Calculated properties

| Compound | Case | Method | Remark | E_IS relative to neutral site + HF(g) [eV] | E_TS relative to neutral site + HF(g) [eV] |
|---|---|---|---|---|---|
| regular Ge-Ge bond site near the interface in model 2 of the GeO2/Ge(001) stack | 0.0 Å into the Ge from interface 1, total charge 0, reaction: Ge-Ge + HF → Ge-F + H-Ge | r²SCAN+rVV10 | one path at one site in one model; may include a change elsewhere in the stack; not checked against measurements | -0.51 | 1.32 |